Simulation summary

crystal & case & theory & r$_{min}$(In–P), charge state q = 0 [angstrom] & Δr(In) from the lattice site, q = 0 [angstrom] \\
\hline
cubic BP & In$_{B}$ & r²SCAN & 2.30 & 0.05 \\